Computed values

| crystal | system | method | result |
|---|---|---|---|
| wurtzite AlN with Sc on 16.7% of the cation sites | (0001) film at +2% biaxial strain, one quasi-random Al40Sc8N48 cell | r2SCAN+rVV10 | effective coordination number of Al 4.0; mean bond length of Al 1.914 Å; effective coordination number of Sc 4.0; mean bond length of Sc 2.085 Å; effective coordination number of N 3.9; mean bond length of N 1.932 Å |
| wurtzite-type AlN with lithium substituted on 4.17% and titanium on 8.33% of the cation sites | fully relaxed Al42Ti4Li2N48 supercell, one special quasi-random structure | r2SCAN+rVV10 | effective coordination number of Al 4.0; mean bond length of Al 1.889 Å; effective coordination number of Ti 4.0; mean bond length of Ti 1.916 Å; effective coordination number of Li 3.9; mean bond length of Li 2.017 Å |